Simulation summary

Crystal, Case, Theory, Remark, Result
amorphous In2O3, "O atom (bonded to 4 In; 3.50 Å from the defect) (the higher in coupling of 2 such) at an O vacancy (charge +2; the missing O was bonded to 3 In; nearest metals In at 2.2 Å, In at 2.3 Å, In at 2.4 Å, In at 3.1 Å and In at 3.2 Å)", r²SCAN, "such values missed their lab check; a learned potential made the glass; the sign means little, as η is near 1", ¹⁷O NMR quadrupolar coupling parameter C_Q -1.83 MHz; EFG asymmetry parameter η 0.97
"amorphous mixed oxide of indium, gallium and zinc in the atomic proportions 2:1:3", "O atom (bonded to 2 In, 1 Ga and 1 Zn at 1.88 to 2.23 Å), defect-free, quenched sample 5", HSE06 on r²SCAN geometries, such values missed their lab check; a learned potential made the glass, ¹⁷O NMR quadrupolar coupling parameter C_Q -1.89 MHz
amorphous In-Zn oxide (In:Zn = 2:1), "O atom (bonded to 4 In; 3.51 Å from the defect) at an O vacancy holding two H (charge +2; as one H on metal and a hydroxyl; the missing O was bonded to 2 In and 2 Zn; nearest metals Zn at 2.2 Å, In at 2.2 Å, Zn at 2.3 Å, In at 2.6 Å and In at 2.9 Å)", HSE06 on r²SCAN geometries, such values missed their lab check; a learned potential made the glass; includes a lasting rearrangement of the glass, ¹⁷O NMR quadrupolar coupling parameter C_Q 1.97 MHz
glassy Ga₂O₃, "O atom (bonded to 3 Ga at 1.87 to 1.93 Å) (the 3rd highest in coupling of 3 such), defect-free, quenched sample 8", HSE06 on r²SCAN geometries, such values missed their lab check; a learned potential made the glass, ¹⁷O NMR quadrupolar coupling parameter C_Q 2.56 MHz